1. zirconium tin platinum sulfide (ZrSnPt2S8) in C2/m, #12: GFN1-xTB (tight binding) (remark: without LO-TO splitting) ω_max(Γ) 367 cm^-1
2. intermetallic CoPdMn in I4mm, #107: MACE-MPA-0 (machine-learned potential) (remark: not the ground state; doubtful: it relaxed to a cell whose proportions differ from the given one's by over 8%) cell volume per atom 13.4 Å³/atom
3. SnGeSSe in Pm: rev-vdW-DF2 hole effective mass (harmonic mean over directions) 0.528 m₀
4. praseodymium boride (PrB6) in Pm-3m, #221: PBEsol (remark: not the ground state) average DOS within approximately ±0.2 eV of the Fermi level 1.318 states/eV per atom, degree of spin polarisation around E_F 90.92 %, maximum local spin moment 2.008 μB; vs experiment: ordered moment 1.77 μB (CaB6 type, for Pr, antiferromagnetic state)